First-principles data

The Ag_Sc defect in scandium aluminum nitride (ScAl7N8) (space group Cm) (an ordered alloy) was studied in r²SCAN with HSE06 band edges + a polaron self-interaction correction, where its E_ZPL (electron capture, initial charge -1) equals 2.35 eV, its Franck–Condon shift for electron capture at charge -1 equals 0.55 eV, its mean phonon energy ħω for electron capture at q = -1 equals 83 meV, its S (Huang–Rhys, lower bound) for e⁻ capture at q = -1 equals 6.5, its classical electron capture barrier ΔEb (initial charge -1) equals 1.50 eV and its free-to-bound emission linewidth at 300 K (electron capture in charge state -1) equals 0.52 eV.